compound, space group, system, method, remark, result
Pt₂Ge, "P6₃/mmc, No. 194", -, RPBE, -, density of states within about 0.2 eV of the Fermi energy 0.518 states/eV per atom
VNbTi₂Si₄, "Pmmm, No. 47", -3% biaxial strain in the (001) plane, r²SCAN, -, density of states within about 0.2 eV of the Fermi energy 0.555 states/eV per atom
delta-Ni₃Sb, -, -, SCAN, -, density of states within about 0.2 eV of the Fermi energy 0.692 states/eV per atom
Yb, "Im3̄m, No. 229", -, r2SCAN+D3(BJ), -, density of states within about 0.2 eV of the Fermi energy 0.752 states/eV per atom; mean magnitude of the group velocity on the Fermi surface 3.860 10⁵ m/s
TiSeTe, -, "2D sheet, on the lattice of HfSeTe", GGA-PBE, doubtful, density of states within about 0.2 eV of the Fermi energy 0.246 states/eV per atom
MoTiZr₂N₄, "I4̄m2, No. 119", -, SCAN, -, density of states within about 0.2 eV of the Fermi energy 0.549 states/eV per atom
FeCoMnNi, Pmmm, on the lattice of FeCoPtNi, GGA-PBEsol, -, density of states within about 0.2 eV of the Fermi energy 1.604 states/eV per atom; mean magnitude of the group velocity on the Fermi surface 2.173 10⁵ m/s
FeCoPtNi, Pmmm, -, vdW-DF-cx, -, density of states within about 0.2 eV of the Fermi energy 0.735 states/eV per atom; mean magnitude of the group velocity on the Fermi surface 3.646 10⁵ m/s; spin polarization around the Fermi energy -38.07 %; maximum atom-resolved spin moment 2.838 Bohr magnetons
SnHg₂Se₂Te, "P3m1, No. 156", at 1.5 GPa, GGA-PBE, -, density of states within about 0.2 eV of the Fermi energy 0.265 states/eV per atom
TiGeSi, "Fdd2, No. 43", +1.2% shear strain between [100] and [001], PW91, -, density of states within about 0.2 eV of the Fermi energy 0.346 states/eV per atom
Pb₅Sb, "R32, No. 155", -, GGA-PBE, -, density of states within about 0.2 eV of the Fermi energy 0.522 states/eV per atom
Nb₂HfCN₂, "P3m1, No. 156", +1.5% biaxial strain in the (0001) plane, BLYP, -, density of states within about 0.2 eV of the Fermi energy 0.476 states/eV per atom; E(ε) − E(0) 5.839 meV atom⁻¹; avg. in-plane stress (+ = tension) 5.602 GPa